[DFT-PBE] magnesium cobaltite [Pmmn], -3.6% isotropic strain within the (100) plane: electron band mass = 1.13 m0
[DFT (LDA)] rutile WO2 [P42/mnm]: minimum optical phonon frequency ω_min at the Γ point (imaginary modes negative) = 130.1 1/cm
[DFT-PBE] N2Zr3 [R-3c], shear strain of +3.6% between the [0001] and [1-100] directions: average nearest-neighbor distance = 2.253 Å, shortest Zr–neighbor distance in the first coordination shell = 2.242 Å, distance from Zr to its farthest first-shell neighbor = 2.343 Å
[DFT-PBE] Ag2FI [R-3m]: ρ_calc = 7.242 g cm⁻³, average nearest-neighbor distance = 2.729 Å, cell length a = 4.313 Å, c-axis length = 15.44 Å, mean bond length between the I site and its 6 nearest neighbours = 3.037 Å
[vdW-DF-C09] CoCuOSe [R3m], in the PdCoOSe lattice: average DOS within approximately ±0.2 eV of the Fermi level = 0.322 states/eV per atom
[DFT-r2SCAN] Cs2Ge2Mn2O7 [P-31m]: maximum site-projected spin moment = 4.560 μB
[rSCAN] CaZn2Ga2 [P4/nmm], on the lattice of BaZn2Ga2: average DOS within approximately ±0.2 eV of the Fermi level = 0.372 states/eV per atom
[DFT (LDA)] HfTi3AlN3 [P-3m1], +2.4% uniaxial strain along [0001]: cell volume per atom = 11.6 Å³/atom